| formula | symmetry | theory | DOS within ~0.2 eV of E_F [states/eV per atom] |
|---|---|---|---|
| Pt2Ag2Zn | I4/mmm | optB86b-vdW | 0.302 |
| La2TaNb3Co4 | C222 | optB86b-vdW | 0.676 |
| Mo2CuAl5 | P4/mmm | r2SCAN | 0.100 |
| tetragonal PbZn4SeTe4 | I4/mmm, No. 139 | SCAN | 0.384 |